Calculated properties

| crystal | case | functional | remark | oxygen-17 quadrupolar coupling C_Q [MHz] |
|---|---|---|---|---|
| amorphous InGaZnO4 | O atom (bonded to 2 In and 1 Ga at 1.91 to 2.07 Å), defect-free, quenched sample 7 | r2SCAN with semicore states | such values missed their lab check; a learned potential made the glass | 3.98 |